When Li2Ba2AgAsTe2 (space group P63mc) is calculated with DD-RSH-CAM with spin-orbit coupling, the computed bandgap is 1.23 eV.
When Ba3NiO4 (space group Cmcm) is calculated with r2SCAN, the G is 41 GPa and the modulus of elasticity is 106 GPa.
When Rh9(NH3)2(AsS)9 (space group P21) is calculated with rev-vdW-DF2, the volume is 14.4 Å3/atom.
We ran r2SCAN on Zr5C3N2 (space group R-3m) and found that its net magnetic moment μ is 0.00 μ_B/atom.
When zinc orthoborate (space group Pnnm) (ion: Cu, by: interstitial, directions: 1) is calculated with HSE06 (on a learned potential's structures, which DFT didn't relax again where its forces were small, with any size correction from that potential's own relaxations, and in HSE06's lattice), the E_m (Cu_i, lowest-barrier path, HSE06) is 1.05 eV.
We ran r2SCAN on Zr2Be4H3 (space group P6/mmm) and found that its G is 123 GPa and its modulus of elasticity is 284 GPa.
When Y2ThSiON4 (space group I4/mcm) (gap: HSE06, wavelength: 589, thickness: 500) is calculated with r²SCAN with independent particles and HSE06's gap, at long wavelengths, the independent-particle refractive index in the long-wavelength limit is 2.51 and the zero-frequency birefringence at the independent-particle level is 0.016.
When a (11-20)-oriented Fe2Rh3Zn surface (space group P-3m1) is calculated with r2SCAN, the surface energy per unit area is 2.24 J m-2.